tetragonal NNi2RuZn (P4/mmm, #123)
functional: DFT-r2SCAN
Ni local moment: 0.06 Bohr magnetons
Ru local moment: 0.12 Bohr magnetons

orthorhombic HfNi10Sc (Pmmm, #47)
functional: DFT-r2SCAN
Sc local moment: -0.09 Bohr magnetons
Hf local moment: -0.08 Bohr magnetons

monoclinic Br4FeMg (C2/m, #12)
functional: r2SCAN+U+rVV10
Fe local moment: 3.65 Bohr magnetons

tetragonal Ca2Cu3Ge4Mn (P-4m2, #115)
functional: DFT-r2SCAN
Mn local moment: 3.59 Bohr magnetons

triclinic C10H18Cl4CoN2O2 (P-1, #2)
functional: r2SCAN+rVV10
Co local moment: 2.48 Bohr magnetons

monoclinic Fe2Se4Tl2U (C2/m, #12)
functional: DFT-r2SCAN
Fe local moment: 3.10 Bohr magnetons
U local moment: -2.33 Bohr magnetons

triclinic Cl6HPuRb2 (P-1, #2)
functional: r2SCAN+rVV10
Pu local moment: 4.70 Bohr magnetons

orthorhombic BiLa4NSn (Cmcm, #63)
functional: r2SCAN+rVV10
Sn local moment: -0.04 Bohr magnetons